Computed values

[DD-PBE0 on r2SCAN geometries] interstitial Pd in amorphous HfO2, mean over cells' lowest sites (remark: not checked against measurements; a learned potential made the glass): transition level above valence band (+2/+1) = 2.53 eV, transition level above valence band (+1/0) = 2.97 eV
[DD-RSH-CAM] YAG (Al5Y3O12) (Ia-3d), niobium substitutional on aluminum (Nb_Al), on the 16a site with 6 O neighbours at a mean 1.92 Å (remark: less sure for a partly filled d or f shell; the host's gap may be too wide): transition level above valence band (+2/+1) = 4.75 eV, transition level below conduction band (+2/+1) = 3.33 eV, transition level above valence band (+1/0) = 5.89 eV, transition level below conduction band (+1/0) = 2.19 eV, transition level above valence band (0/-1) = 6.94 eV, transition level below conduction band (0/-1) = 1.14 eV
[DD-RSH-CAM] GaAlSb2 (P-4m2), W on Al's site, an ordered alloy (remark: spin-orbit coupling matters here, and is left out; less sure for a partly filled d or f shell): transition level above valence band (+1/0) = 0.58 eV, transition level below conduction band (+1/0) = 0.58 eV
[r2SCAN with HSE06 band edges] Al7BN8 (Cm), carbon substitutional on nitrogen (C_N), an ordered alloy, on the 2a site with 1 B + 3 Al neighbours at a mean 1.83 Å (remark: an unsure finite-size correction; the host's gap may be too narrow; this method missed its lab check): transition level above valence band (+5/+3) = 0.42 eV, transition level below conduction band (+5/+3) = 4.67 eV
[DD-r2SCAN] alpha-Al2O3, platinum in an interstitial position (Pt_i), net spin 0 μB at charge +4 and 1 μB at charge +3 (remark: the same atoms are lower as another defect; an unsure charge correction): transition level above valence band (+4/+3) = 3.09 eV, transition level below conduction band (+4/+3) = 7.06 eV
[HSE] monoclinic HfO2 (P21/c), hydrogen in an interstitial position complexed with a niobium substitutional on hafnium (H_i–Nb_Hf), net spin 1 μB at charge +1 and 0 μB at charge 0, in a metastable form at charge +1: transition level above valence band (+1/0) = 3.53 eV, transition level below conduction band (+1/0) = 2.19 eV
[HSE] rhombohedral LaAlO3 (R-3c), Mg on Al's site, net spin 2 μB at charge +1 and 1 μB at charge 0: transition level above valence band (+1/0) = 0.21 eV, transition level below conduction band (+1/0) = 5.25 eV
[HSE] hexagonal La2O3 (P-3m1), nitrogen substitutional on oxygen complexed with a hafnium substitutional on lanthanum (N_O–Hf_La), in its lowest form at each charge (remark: its two charges lie on unlike sites or axes; not checked against measurements): transition level above valence band (+3/0) = 2.09 eV
[r2SCAN with HSE06 band edges] cubic TiSrO3 (Pm-3m), iridium substitutional on titanium (Ir_Ti) (remark: spin-orbit coupling matters here, and is left out; less sure for a partly filled d or f shell; a charge may not be stable; the host's gap is unsure): transition level above valence band (+2/+1) = 1.63 eV, transition level below conduction band (+2/+1) = 1.71 eV, transition level above valence band (+1/0) = 1.78 eV, transition level below conduction band (+1/0) = 1.55 eV, transition level above valence band (0/-1) = 1.89 eV, transition level below conduction band (0/-1) = 1.44 eV
[HSE] wurtzite AlN (P63mc), B on Al's site next to a vacancy of N, net spin 1 μB at charge +2 and 0 μB at charge +1: transition level above valence band (+2/+1) = 1.43 eV, transition level below conduction band (+2/+1) = 4.17 eV
[HISS] wurtzite GaN, interstitial nitrogen complexed with a scandium substitutional on gallium (N_i–Sc_Ga), net spin 2 μB at charge +1 and 1 μB at charge 0 (remark: this method missed its lab check): transition level above valence band (+1/0) = 1.75 eV, transition level below conduction band (+1/0) = 2.31 eV
[HSE] 4H-SiC (P63mc), sulfur substitutional on carbon complexed with a germanium substitutional on silicon (S_C–Ge_Si), on the hexagonal site of C and the hexagonal site of Si, net spin 1 μB at charge +1 and 0 μB at charge 0 (remark: the pair isn't bound at some charges): transition level above valence band (+1/0) = 2.77 eV, transition level below conduction band (+1/0) = 0.37 eV